First-principles data

LuAlB2O6 in R-3 by TM -> mean electron mass 1.35 electron masses
CdF2I2Rb2 in I4/mmm, -0.5% biaxial strain parallel to (001) by CAM-B3LYP -> theoretical smallest direct gap 6.454 eV
BaMg2O3 in Immm, at 8 GPa by hybrid DFT (HSE06) -> theoretical band gap 4.73 eV
hcp lutetium, +3% biaxial strain parallel to (11-20) by hybrid DFT (HSE06) -> density of states within about 0.2 eV of the Fermi level 1.617 states/eV per atom, mean Fermi velocity 3.112 10⁵ m/s, energy relative to the unstrained cell 11.25 meV/atom, mean in-plane stress, positive in tension 2.051 GPa